First-principles data

Crystal & Case & Theory & Surface-normal KE of Si (t = 39.12 fs) [eV] & Surface-normal KE of Si (t = 49.34 fs) [eV] & Surface-normal KE of Si (t = 59.2 fs) [eV] & Surface-normal KE of Si (t = 74.84 fs) [eV] & Surface-normal KE of Si (t = 89.36 fs) [eV] & Surface-normal KE of Si (t = 107.17 fs) [eV] \\
\hline
β-Si$_{3}$N$_{4}$(10$\bar{1}$0) (bare, then 2 N exchanged for 3 O, 0.8/nm²) & recoil ejection of Si from the surface, Si kicked along the outward surface normal with 22.26 eV, bonded by 3 Si-N and 1 Si-O bonds, 2.20 Å beneath the topmost atom, 1.32 nm² supercell, T = 0 K, single trajectory & r2SCAN molecular dynamics & 4.63 & 3.10 & 2.21 & 1.57 & 1.28 & 1.05 \\